BEEF-vdW run on LaPdInGa₂ (I4̄m2) finished: volume = 22 Å^3/atom
HSE06 run on MnPtF₆ (R3̄), +1% axial strain in the [112̄0] direction finished: total magnetic moment per atom = 0.0 μB/atom